DFT results

- 4H-SiC in P63mc, B on C's site next to O on C's site, 4H polytype, charge -1, C1 symmetry: DFT (r2SCAN) ⟨d(O–Si)⟩ over 2 Si neighbors of the defect O 1.660 Å, ⟨d(B–Si)⟩ over 4 Si neighbors of the defect B 1.953 Å, net spin magnetic moment 0 μ_B
- c-Si, nearest-neighbor O_{i}–Se_{Si} pair, defect charge +2, Cs point symmetry: HSE06 at r2SCAN's lattice O–Si separation averaged over 2 neighbours of the defect's oxygen atom (64-site supercell, single-k-point sampling) 1.610 Å